Computed values

When Sb replacing Zn in ZnInGaO4 (IGZO) (R3m, no. 160) (with the pure elements as reservoirs) is calculated with r2SCAN with HSE06 band edges (remark: an unsure finite-size correction; not checked against measurements), the defect formation energy with EF halfway between the VBM and CBM is -0.18 eV and the equilibrium charge state for a mid-gap Fermi level is 3 e.
We ran r2SCAN with HSE06 band edges on an interstitial Ti atom in diamond-cubic germanium (Fd-3m, no. 227) (remark: an unsure finite-size correction; a lower state may be missing; spin-orbit coupling matters here, and is left out; less sure for a partly filled d or f shell; a charge may not be stable; this method missed its lab check) and found that its ε(2+/+) − Ev is 0.10 eV and its Ec − ε(2+/+) is 0.66 eV.
We ran HSE06-D3(BJ)//r2SCAN+rVV10 on the reaction [C4H10O3Si]H* + HfCp(NMe2)3 → [C4H10O3Si]Hf(C5H5)(NMe2)2* + HNMe2 (HfCp(NMe2)3 = (cyclopentadienyl)tris(dimethylamido)hafnium) at a full inhibitor layer of butyltrihydroxysilane (bound by Si(nBu)(OH)3 + OH* → SiC4H11O3* + H2O; 4.2 per nm²), less one molecule per cell, on amorphous HfO2 film surface with an areal OH density of 6.7/nm² (1.19 nm² cell) (remark: not checked against measurements; an unconfirmed saddle; one patch of a glass that a learned potential made; the reference layer relaxed to a lower form) and found that its ΔETS (vs. separated reactants) is -0.72 eV and its energy barrier with respect to the adsorbed state is 0.20 eV.
When C2H6/δ-Ni2Si(100) (Ni-terminated, axes b < a < c) is calculated with r2SCAN+rVV10//rev-vdW-DF2 (remark: the same calculation in rev-vdW-DF2 missed its lab check on binding energies), the adsorption free energy in the harmonic approximation at 200 °C and 10 Pa is 0.54 eV, the adsorption free energy in the harmonic approximation at 300 °C and 10 Pa is 0.75 eV and the adsorption free energy in the harmonic approximation at 400 °C and 10 Pa is 0.95 eV.
When one N2 molecule in organosilicate glass (SiCOH) with one methyl group to each Si (modelled as Si22C22O33H66) (at one cell's lowest site, centred 2.29 Å from the nearest atom of the undisturbed glass, closest contact N to H 2.69 Å) is calculated with r2SCAN on r2SCAN+rVV10 geometries (remark: not checked against measurements; the glass is a bond-switching model), the incorporation energy relative to the isolated gas species (negative if bound) is -0.01 eV.
When the reaction MoCl5 → MoCl4* + Cl* at a full inhibitor layer of butylphosphonic acid (bound by BuPO3H2 → PC4H10O3* + ½ H2; 5.9 per nm²) on clean (110) surface of molybdenum (1.54 nm² cell, gas at 10 Pa) is calculated with transition-state theory on rev-vdW-DF2//r2SCAN+rVV10 (remark: not checked against measurements; each molecule is taken to wait as the bound ion; from a constrained structure, not a true saddle; the adsorbed precursor is ionized, so this holds only at about one per cell; the final products' energy is unknown; with estimated vibrations), the log10 of the net rate per site in s⁻¹ at 250 °C, for this reaction in the absence of competing ones is -66.0, the log10 of the net rate per site in s⁻¹ at 400 °C, for this reaction in the absence of competing ones is -51.5 and the log10 of the net rate per site in s⁻¹ at 550 °C, for this reaction in the absence of competing ones is -42.3.
When As replacing Si next to P replacing Si in α-quartz silicon dioxide (charge -1, spin 1/2, about C1 symmetry, nucleus: As with 3 O at 1.82 to 2.07 Å, part of the defect and with the most spin) is calculated with r2SCAN on HSE06 geometries (remark: this charge is never the stable one; the isotropic part lacks core polarization; in a test radical the isotropic part was over 25% off the all-electron value), the isotropic hyperfine coupling to arsenic-75 is -5.97 MHz and the ⁷⁵As dipolar hyperfine coupling A_dip (A∥ = A_iso + 2A_dip) is 302 MHz.
When Ba replacing Zr in monoclinic zirconium oxide (P21/c, no. 14) is calculated with DFT-r2SCAN, the barium Bader net charge at a total defect charge of +2 is 1.58 e, the barium Bader net charge at a total defect charge of +1 is 1.57 e and the barium Bader net charge at a total defect charge of -2 is 1.52 e.